DFT results

With r2SCAN, we obtain for an Y–Zn defect pair (Y_Al–Zn_Al) in corundum (Al2O3) (charge -1, atom: O with 2 Al at 1.75 to 1.83 Å, 1 Y at 2.04 Å and 1 Zn at 2.18 Å, 2.0 Å from the defect) a QTAIM atomic charge of O in the ground state of -1.55 e and a shift in the QTAIM atomic charge of O from its value in the defect-free crystal of 0.13 e.
With r2SCAN on r2SCAN+rVV10 geometries, we obtain for a surface O atom (bonded to H and Zr, and to Ga of the adsorbate; level with the adsorbate-free surface's top heavy atom; one of 2 alike) beside the adsorbed product of the step O-H* + GaMe3 → O-GaMe2* + CH4 on (-111)-oriented monoclinic ZrO2 with a hydroxylated surface holding 2.3 terminal OH, 2.3 bridged OH and 2.3 H2O per square nanometre (coverage 0.75 per nm²) (remark: the product may have lower forms) a Q_Bader of O (ground state) of -1.32 e, a net Bader charge of the core-ionized oxygen atom, core-hole charge included of -1.00 e and a range of initial-state O 1s core-level shifts among like atoms (max − min) of 0.30 eV.
Calculations on an O atom (bonded to Ru, and to O and Hf of the surface) of intact adsorbed RuO4 on clean (001)-oriented monoclinic HfO2 surface (coverage 0.95 per nm²) with r2SCAN on r2SCAN+rVV10 geometries (remark: the surface is metastable, as it has a lower form; a bond of the surface opens) yield a Q_Bader of O (ground state) of -0.53 e.
With r2SCAN on r2SCAN+rVV10 geometries, we obtain for an O atom (in CHMnO2; bonded to C; accepting an H bond from O) of the adsorbed product of the step O-Mn(EtCp)* + HCOOH → O-Mn(O2CH)* + EtCpH (earlier: Mn(EtCp)2 binds at O-H and loses EtCp as EtCpH) on α-cristobalite SiO2(101) with 4.9 single silanols per nm² (coverage 0.61 per nm²) (remark: the product may have lower forms) a Q_Bader of O (ground state) of -1.22 e, a net Bader charge of the core-ionized oxygen atom, core-hole charge included of -0.69 e and a Bader electrons gained by the adsorbate upon core-hole creation (overestimates the charge transfer) of 0.18.
Calculations on Si on In's site next to Ti on In's site in bixbyite In2O3 (space group Ia-3) (charge +2, on the In site with 6 O at 2.13 to 2.23 Å, atom: O with 1 Si at 1.69 Å and 2 In at 2.33 to 2.47 Å, 1.7 Å from the defect) with r2SCAN yield a QTAIM atomic charge of O in the ground state of -1.49 e and a shift in the QTAIM atomic charge of O from its value in the defect-free crystal of -0.20 e.
With r2SCAN, we obtain for La on Hf's site next to Ta on Hf's site in HfZrO4 (space group Pc) (polar orthorhombic phase, Hf and Zr in alternate (001) planes, charge 0, atom: O with 1 Ta at 1.88 Å, 1 Zr at 2.22 Å and 1 La at 2.43 Å, 1.9 Å from the defect) a QTAIM atomic charge of O in the ground state of -1.23 e and a shift in the QTAIM atomic charge of O from its value in the defect-free crystal of 0.09 e.
Calculations on an Al–F defect pair (Al_Ge–F_O) in rutile GeO2 (charge 0, atom: O with 2 Ge at 1.86 to 1.87 Å and 1 Al at 1.87 Å, 1.9 Å from the defect) with r2SCAN yield a QTAIM atomic charge of O in the ground state of -1.39 e and a shift in the QTAIM atomic charge of O from its value in the defect-free crystal of -0.10 e.
Calculations on an O atom (bonded to C and Si) of intact adsorbed Si(OEt)4 on bare TiN(100) (coverage 0.86 per nm²) with r2SCAN on r2SCAN+rVV10 geometries yield a Q_Bader of O (ground state) of -1.39 e.